Computed values

When Mn2In3 (space group P4/m) is calculated with HSE06 (remark: not the ground state), the net spin moment is 1.72 μB/atom.
We ran r2SCAN on a BaRuPtO6(11-20) slab (space group P312) (film thickness 7.9 Å) (remark: doubtful) and found that its net spin moment is 0.22 μB/atom.
When a (110) thin film of VRu (thickness ≈ 8 Å, Mn substituted for the outermost Ru) is calculated with r2SCAN (remark: doubtful), the net spin moment is 0.08 μB/atom.
We ran r2SCAN+SOC on CsCoF3 (space group P63/mmc) and found that its net spin moment is 0.60 μB/atom.